- gaseous ZnO, name: zinc monoxide: binary-encounter-Bethe (BEB) theory on Hartree-Fock orbitals with an ωB97M-V threshold (remark: not checked against measurements; spin-contaminated) electron energy at the peak of the ionization cross section 90 eV
- gaseous MgO, name: magnesium monoxide: binary-encounter-Bethe (BEB) theory on G0W0 levels//ωB97X-D3(BJ) (remark: not checked against measurements; spin-contaminated) electron energy at the peak of the ionization cross section 61 eV